Pt3Ge [Imma, orthorhombic] was studied in GGA-PBEsol, where its energy of formation equals -0.34 eV per atom.
strontium hexaboride [Pm-3m, cubic] was studied in r²SCAN, where its energy of formation equals -0.53 eV per atom. Measurements on it find a formation enthalpy of -50.4 kcal/mol, or -0.312 eV/atom (298 K).
Ti2TaAlIr4Co8 [Fmm2, orthorhombic] was studied in r²SCAN, where its energy of formation equals -0.36 eV per atom.
Within WC, Sr2SiCN4 [C2/m, monoclinic] (remark: doubtful: it includes the strain energy of another functional's geometry) is found to have an energy of formation of -0.70 eV per atom.
Within r²SCAN+rVV10, Cs2MnF4 [I4/mmm] is found to have an energy of formation of -3.04 eV per atom.
Y3Ru2Au [P4/mmm, tetragonal] was studied in GGA-PBEsol, where its energy of formation equals -0.50 eV per atom.
Within HSE, RuPdPt6Ge4 [Pm, monoclinic] (remark: doubtful: it includes the strain energy of another functional's geometry) is found to have an energy of formation of -0.51 eV per atom.
Within GGA-PBEsol, Zr4MoN4 [I4/m] is found to have an energy of formation of -1.63 eV per atom.
Within PET-OMAD-S+D3(BJ) (machine-learned potential), Sc6InBAl4N12 [Cm, monoclinic] is found to have an energy of formation of -1.41 eV per atom.
AuSn2Bi [P4/mmm, tetragonal] was studied in PET-OMat-S (machine-learned potential), where its energy of formation equals -0.03 eV per atom.
Ba2MgSeO6 [Fm-3m, cubic] was studied in vdW-DF-cx (remark: doubtful: it includes the strain energy of another functional's geometry), where its energy of formation equals -2.32 eV per atom.
Within r²SCAN, Pd8Al [I4/mmm, tetragonal] (remark: doubtful: it includes the strain energy of another functional's geometry) is found to have an energy of formation of -0.31 eV per atom.
Cs4SrCaMg2Bi4 [P1, triclinic] was studied in SevenNet-0 (machine-learned potential) (remark: doubtful: it relaxed to a cell whose proportions differ from the given one's by over 8%), where its energy of formation equals -0.58 eV per atom.
Within rev-vdW-DF2, VZrPtS6 [P3m1, trigonal] is found to have an energy of formation of -1.02 eV per atom.
Within AM05, TiNb3Co7Cu [R3m, rhombohedral] (remark: doubtful: it includes the strain energy of another functional's geometry) is found to have an energy of formation of -0.20 eV per atom.
YHfSb [P4/nmm, tetragonal] was studied in r²SCAN, where its energy of formation equals -0.86 eV per atom.